formula & symmetry & system & functional & remark & result \\
\hline
C$_{3}$H$_{3}$O$_{3}$N$_{7}$ & P$\bar{1}$, No. 2 & - & r2SCAN+rVV10 & - & total magnetic moment per atom 0.00 μB/atom \\
Gd$_{8}$Lu$_{7}$RhO$_{24}$ & P$\bar{1}$, No. 2 & - & r²SCAN & - & B$_{0}$ 164 GPa \\
ZrSnO4 & P2/c & - & r2SCAN+rVV10 & - & volume per atom 12.1 Å³/atom \\
Ta2NbPt3 & Pmma & (011) surface & r²SCAN & - & workfunction 4.79 eV \\
Sr$_{16}$CrGe$_{15}$O$_{48}$ & Fm$\bar{3}$m, No. 225 & - & r2SCANh & the magnetic order is undecided & largest atom-resolved magnetic moment 1.68 μ_B; net magnetization 0.03 T \\
fergusonite LuNbO$_{4}$ & C2/c, No. 15 & - & r2SCAN+rVV10 & - & total magnetic moment per atom 0.00 μB/atom \\
MgGa2Te2Se2 & C2 & - & r2SCAN+rVV10 & - & total magnetic moment per atom 0.00 μB/atom \\
α-Zr$_{5}$Si$_{4}$ & - & - & r²SCAN & - & shear elastic modulus 89 GPa; tensile modulus 221 GPa \\
CsHoZnSe$_{3}$ & Cmcm, No. 63 & - & HSE06 & - & ΔE$_{f}$ -1.61 eV atom⁻¹ \\
MgSnN2 & Pna21 & - & HSE06 & - & n-type Fermi surface complexity factor N$_{v}$*K* from HSE06 1; minimum eigenvalue of the electron effective mass tensor at the HSE06 level 0.20 m₀; HSE06 electron effective mass along the heaviest direction 0.22 m₀; min[E$_{CB2}$(k) − E$_{CB1}$(k)] for k near the CBM (HSE06) 2.57 eV; assured electron complexity factor (HSE06) 1; assured electron DOS mass m$_{de}$ calculated with the HSE06 hybrid functional 0.20 m₀ \\
Cu$_{3}$AsTe$_{4}$ & I$\bar{4}$2m, No. 121 & neutral As-site vacancy, at the As-rich extreme & r²SCAN & - & E$_{f}$ 1.11 eV \\
GeAs$_{2}$Se$_{4}$ & R$\bar{3}$m, No. 166 & - & r2SCAN+D4 & - & interlayer slip barrier per unit area 1.70 meV Å⁻²; interlayer slip barrier (harder-to-shear interface if there are two) 1.70 meV Å⁻² \\
ZnBeTe$_{2}$ & P$\bar{4}$m2, No. 115 & - & r²SCAN & - & shear elastic modulus 32 GPa; tensile modulus 81 GPa \\
Mo8Ga41 & R-3 & interstitial Ni & r²SCAN & - & Ni–host binding energy for a single guest atom 1.00 eV; ΔV$_{rel}$(Ni_i) 8.8 Å^3; change in total cell magnetisation on addition of one nickel atom 0.00 μ_B \\
KLiF$_{2}$ & P4/nmm, No. 129 & - & r²SCAN & - & density 2.66 g cm⁻³; decomposition energy (negative if stable) 7 meV/atom; cohesive energy 4.09 eV atom⁻¹ \\
(010) Nb$_{7}$B$_{6}$C$_{3}$ surface & Cmmm, No. 65 & - & r²SCAN & on the second side of (010), O next to Nb, H to C and Nb & r2SCAN E$_{act}$ for H$_{2}$O_ads dissociation 0.51 eV; H$_{2}$O dissociation TS energy (r2SCAN) -0.297 eV \\
ullmannite-type BiIrSe & - & - & r²SCAN & - & volume per atom 21.3 Å³/atom \\
Tl3NbS4 & I-43m & - & r2SCAN+rVV10 & - & shear elastic modulus 6.8 GPa; tensile modulus 18.9 GPa \\
(10$\bar{1}$3) HfTiN surface & P$\bar{3}$m1, No. 164 & - & r²SCAN & - & E$_{surf}$ 2.00 J m-2 \\
Ti$_{8}$C$_{2}$N$_{3}$ & C2/m, No. 12 & - & r²SCAN & - & equilibrium crystal shape (ECS) elongation 1.03; flatness of the equilibrium crystal shape 1.05; Wulff area fraction of the main facet family 59 %; weighted surface energy of the Wulff shape 1.995 J m-2; formation energy at a particle size of 5 nm -1.112 eV atom⁻¹; equilibrium crystal shape (ECS) sphericity Ψ 0.83 \\
MgBeSn$_{2}$P$_{4}$ & I$\bar{4}$, No. 82 & - & HSE06 & - & valence-band N$_{v}$*K* at the HSE06 level 1.3; smallest principal hole effective mass (HSE06) 0.51 m₀; largest eigenvalue of the HSE06 hole effective mass tensor 0.63 m₀; HSE06 minimum direct VB1–VB2 splitting near the VBM 0.05 eV; assured hole complexity factor calculated with the HSE06 hybrid functional 1.3; assured hole density-of-states effective mass (HSE06) 0.65 m₀ \\
Y$_{4}$ZrN$_{5}$ & C2/m, No. 12 & - & r²SCAN & - & density 6.13 g cm⁻³; decomposition energy (negative if stable) 2 meV/atom; cohesive energy 6.58 eV atom⁻¹; density of states at the Fermi level 0.14 per eV per atom \\
LaYTe$_{3}$ & Pnma, No. 62 & - & a search for surface states (r2SCAN) & may differ on a face or cut of like energy; a narrow gap among heavy atoms, without spin-orbit coupling & calculated surface E$_{g}$ with a semi-local functional 0.44 eV \\
(001) Hf$_{2}$Zr$_{8}$MnSb$_{5}$ surface & I422, No. 97 & - & r²SCAN & - & E$_{surf}$ 1.50 J m-2 \\